{"formula": "InGaZnO₄ in a low-density amorphous state at 5.53 g/cm³", "case": "16 O atoms (those within 4 Å of the defect) at an O vacancy holding two H (charge 0; as two H on metals; the missing O was bonded to 4 In; nearest metals In at 2.1 Å, In at 2.3 Å, In at 2.3 Å, In at 2.5 Å and Zn at 3.5 Å)", "xc": "DFT (r2SCAN)", "remark": "not checked against measurements; a learned potential made the glass; the structure isn't a minimum in HSE06", "average defect-induced change in the initial-state O 1s binding energy of the same atoms [eV]": -0.03}